First-principles data

## MgTiO3 (P-1, No. 2)
PBEsol results
hole eff. mass (directional harmonic avg.): 2.833 m0
Voigt–Reuss–Hill shear modulus: 31.93 GPa
modulus of elasticity (Hill average): 83.49 GPa
Poisson's ratio (Hill): 0.308
v_L (polycrystal): 6.400 km s⁻¹
expt.: MgTiO3 (ilmenite structure, R-3): longitudinal speed of sound = 8.38 km/s (polycrystal)